First-principles data

## amorphous In-Ga-Zn oxide (In:Ga:Zn = 1:2:1), O atom (bonded to 1 In and 2 Ga; 3.67 Å from the defect) at an O vacancy (charge +2; the missing O was bonded to 1 Ga and 3 Zn; nearest metals Zn at 2.2 Å, Zn at 2.4 Å, Ga at 2.7 Å, Zn at 2.9 Å and In at 3.5 Å)
LAK on r2SCAN geometries results
remark: such values missed their lab check; a learned potential made the glass
¹⁷O quadrupolar coupling constant C_Q: 5.70 MHz

## indium gallium oxide (amorphous, 1 In per 1 Ga), O atom (bonded to 3 In; 3.65 Å from the defect) at interstitial H (charge +1; as a hydroxyl; nearest metals Ga at 2.4 Å, Ga at 2.5 Å, In at 2.5 Å, In at 2.6 Å and Ga at 3.1 Å)
LAK on r2SCAN geometries results
remark: such values missed their lab check; a learned potential made the glass
¹⁷O quadrupolar coupling constant C_Q: 4.32 MHz

## low-density amorphous InGaZnO₄ (5.53 g/cm³), O atom (bonded to 1 In, 1 Ga and 1 Zn; 3.71 Å from the defect) at an O vacancy holding two H (charge +2; as one H on metal and a hydroxyl; the missing O was bonded to 2 In, 1 Ga and 1 Zn; nearest metals Ga at 1.7 Å, Zn at 2.0 Å, In at 2.6 Å, In at 2.9 Å and Ga at 3.1 Å)
r²SCAN results
remark: such values missed their lab check; a learned potential made the glass
¹⁷O quadrupolar coupling constant C_Q: 6.00 MHz
quadrupolar asymmetry: 0.51

## amorphous form of In₂O₃, O atom (bonded to 4 In; 2.66 Å from the defect) at an O vacancy holding two H (charge +2; as one H on metal and a hydroxyl; the missing O was bonded to 4 In; nearest metals In at 1.9 Å, In at 2.2 Å, In at 2.3 Å, In at 2.5 Å and In at 3.7 Å)
LAK on r2SCAN geometries results
remark: such values missed their lab check; a learned potential made the glass
¹⁷O quadrupolar coupling constant C_Q: 2.82 MHz